TASK gives a 2D sheet of monoclinic S1 Se1 W1 in Pm, #6 (1 layer) an orientationally averaged effective hole mass (harmonic average) of 0.392 m₀.
LDA predicts that triclinic Au2 Se1 Si1 Sr1 Te3 in P1, #1 has an orientationally averaged effective hole mass (harmonic average) of 0.564 m₀.
TASK predicts that monoclinic Ge2 S1 Se1 in P2_1/c, #14 has an orientationally averaged effective hole mass (harmonic average) of 0.408 m₀.
r2SCAN gives monoclinic copper aluminum gallium oxide (Cu4AlGa3O8) in C2/m, #12 (remark: doubtful) an orientationally averaged effective hole mass (harmonic average) of 3.853 m₀.
EV93 predicts that a 2D sheet of rhombohedral Bi1 Ge1 Sc1 Te4 in R3m, #160 (1 layer) has an orientationally averaged effective hole mass (harmonic average) of 0.412 m₀.
PBEsol predicts that triclinic cesium rubidium selenide (CsRbSe6) in P1, #1 (remark: doubtful: it relaxed to a cell whose proportions differ from the given one's by over 8%) has an orientationally averaged effective hole mass (harmonic average) of 1.615 m₀ and a formation energy referenced to the P-1 phases of CsSe3 and RbSe3 of 2.350 meV atom⁻¹.
r2SCAN+D3(BJ) gives rhombohedral H1 S2 Ta1 in R3m, #160 an orientationally averaged effective hole mass (harmonic average) of 0.869 m₀.
PBEsol predicts that tetragonal As1 O8 Sc2 V1 in I-4m2, #119 (remark: doubtful: two programs disagree under PBEsol) has an orientationally averaged effective hole mass (harmonic average) of 3.456 m₀.
r2SCAN gives monoclinic Ag2 Mg1 S1 Se3 Si1 in Cm, #8 an orientationally averaged effective hole mass (harmonic average) of 0.826 m₀.
LDA predicts that monoclinic Cl2 Hf1 S1 Te1 in Cm, #8 (remark: doubtful) has an orientationally averaged effective hole mass (harmonic average) of 0.637 m₀.
vdW-DF predicts that rhombohedral Bi1 La1 O6 Pb1 Sn1 in R3, #146 has an orientationally averaged effective hole mass (harmonic average) of 2.103 m₀.
r2SCAN+D3(BJ)-ATM predicts that CsZnInP2 in C2/m has an orientationally averaged effective hole mass (harmonic average) of 0.701 m₀.
HSE06 predicts that tetragonal Ge1 Hg1 K2 Se4 in I-42m, #121 (remark: doubtful) has an orientationally averaged effective hole mass (harmonic average) of 1.098 m₀.
optB86b-vdW predicts that cubic MgZrIrIn intermetallic in F-43m, #216 has an orientationally averaged effective hole mass (harmonic average) of 0.555 m₀.
PBEsol predicts that monoclinic Br4 I2 K2 Ti1 in C2/m, #12 has an orientationally averaged effective hole mass (harmonic average) of 1.044 m₀, a Hill-averaged shear modulus GH of 3.44 GPa, a modulus of elasticity (Hill average) of 9.37 GPa, a ν_VRH of 0.364 and a polycrystalline longitudinal elastic wave velocity vl of 2.031 km/s.
r2SCAN+D3(BJ) gives hexagonal Al1 As1 Ca1 O1 in P6_3mc, #186 an orientationally averaged effective hole mass (harmonic average) of 0.346 m₀.